Computed values

As1 C1 Hf2 (space group P63/mmc, #194), on the lattice of Hf2CSb; WC; theoretical band gap: 0.0 eV
Pt4 Si4 Ti1 Zr2 (space group Immm, #71); hybrid DFT (HSE06); theoretical band gap: 0.0 eV
Au1 Ge1 In1 S2 Se2 (space group C2, #5), +1.6% uniaxial strain along [100]; DFT-PBEsol; theoretical band gap: 0.7 eV
MnTe2 (space group P63mc), on the lattice of TiTe2; DFT (LDA); theoretical band gap: 0.0 eV
Ag4CuAuNb2Te8 (space group I-4m2), at 3 GPa; hybrid DFT (HSE06); theoretical band gap: 1.6 eV
Ag3 Bi1 Se4 (space group I-42m, #121), +1.2% biaxial strain in the (001) plane; hybrid DFT (HSE06); theoretical band gap: 0.0 eV
Al2 Ge2 O7 (space group C2/c, #15); DFT (r2SCAN); theoretical band gap: 4.4 eV
TiTa2Mo6 (space group P-31m); mBEEF; theoretical band gap: 0.0 eV